Formula & Symmetry & Case & lab value & Method & Remark & Result \\
\hline
orthorhombic Pb$_3$SeTe$_2$ & Immm & - & - & PBEsol & - & ΔE$_f$ -0.42 eV atom⁻¹ \\
orthorhombic FePtCo & Imm2 & - & - & PET-OMat-S (machine-learned potential) & - & Hill shear modulus 141.7 GPa; E$_{VRH}$ 340.3 GPa; VRH Poisson's ratio 0.201; v$_L$ (polycrystal) 5.153 km/s; transverse acoustic velocity v$_T$ in polycrystalline form 3.154 km/s; elastic Debye temperature θ$_D$ 452.3 K \\
In4AlSb5 & Imm2 & - & - & PET-OMAD-S (machine-learned potential) & - & ΔE$_f$ -0.08 eV atom⁻¹ \\
hexagonal MnTe$_2$ & P6$_3$/mmc & - & MnTe2 (pyrite, Pa-3): ordered moment = 5 μB (for Mn) & SCAN & not the ground state & electronic density of states near the Fermi level (within about 0.2 eV) 0.382 states/eV per atom; spin polarization P close to the Fermi level 46.18 %; largest on-site spin moment 3.669 μB \\
tetragonal ZnAg$_2$Pd$_2$ & I4/mmm & - & - & PBEsol & - & elastic stiffness constant C$_{33}$ 174.7 GPa; elastic stiffness constant C$_{44}$ 78.67 GPa; VRH Poisson's ratio 0.348; v$_L$ (polycrystal) 4.449 km/s; transverse acoustic velocity v$_T$ in polycrystalline form 2.150 km/s; elastic Debye temperature θ$_D$ 291.6 K \\
MgCd4Se5 & I-4 & - & - & HLE17 & - & electron band mass 0.17 m_0 \\
GaSbNP & P3m1 & - & - & HSE06 & - & lowest ω$_{opt}$(Γ) (< 0 if imaginary) 39.29 1/cm \\
MgRhNi2C & P4/mmm & - & - & r2SCAN & - & density ρ 7.346 g/cm³; mean nearest-neighbour distance 2.081 angstrom; lattice parameter a 3.809 angstrom; lattice constant c 3.998 angstrom; average Rh-site bond length (2 nearest neighbors) 1.999 angstrom \\
trigonal Rh$_2$RuSc$_3$ & P$\bar{3}$m1 & - & - & LDA & - & electronic density of states near the Fermi level (within about 0.4 eV) 0.364 states/eV per atom; formation energy referenced to the Pm$\bar{3}$m phases of ScRh and ScRu -34.62 meV/atom \\
Ba4Se3Te & I4/mmm & +1% uniaxial strain along [110], other dimensions held & - & PBEsol & - & lowest ω$_{opt}$(Γ) (< 0 if imaginary) 46.67 1/cm; mean high-frequency relative permittivity 5.671; long-wavelength index of refraction (isotropic average) 2.381 \\
rhombohedral Pb$_3$Ge$_7$ & R3m & - & - & HSE06 & - & ΔE$_f$ 0.21 eV atom⁻¹ \\
monoclinic SbS$_2$ & C2/m & +0.5% (001) biaxial strain & - & rVV10 & without LO-TO splitting & highest optical phonon frequency at Γ 441 1/cm \\
LiNbIrGa & F-43m & - & - & PBEsol & - & elastic stiffness constant C$_{44}$ 131.3 GPa; VRH Poisson's ratio 0.295; v$_L$ (polycrystal) 5.343 km/s; transverse acoustic velocity v$_T$ in polycrystalline form 2.881 km/s; elastic Debye temperature θ$_D$ 396.0 K \\
monoclinic Au$_2$Rb$_5$CsBr$_4$ & C2/m & - & - & r2SCAN+D4 & - & ε$_s$ 5.2 \\
tetragonal RhAu$_3$Hf$_2$ & P4mm & - & - & LDA & - & electronic density of states near the Fermi level (within about 0.2 eV) 0.474 states/eV per atom \\
rhombohedral SnLa$_2$BaO$_6$ & R3 & uniaxial strain ε = -3% along [0001] & - & HSE06 & - & theoretical band-gap energy 4.79 eV \\